Crystal & Space group & Case & Theory & Remark & Total magnetic moment per cell [μB] & Largest atomic spin magnetic moment [μB] \\
\hline
trigonal ordered Hf$_{0.8}$Zr$_{0.2}$S$_2$ & P$\bar{3}$m1, trigonal & Ta substituting for Hf (site 2 of 2), 1 in 12 & DD-r²SCANH & doubtful & 0.500 & 0.216 \\
Cu3VSe4 & P-43m & Ni substituting for Cu, 1 in 12 & LDA & doubtful & 0.000 & 0.000 \\